crystal, symmetry, system, theory, result
Ga4N3P, I-42m, -, HSE, computed minimum direct band gap 1.752 eV
MgAg2SnTe4, I-4, "uniaxial [100] strain of +2.4%, laterally clamped", r²SCAN, "strain energy per atom 2.975 meV atom⁻¹; σ (uniaxial, tension positive) 1.166 GPa"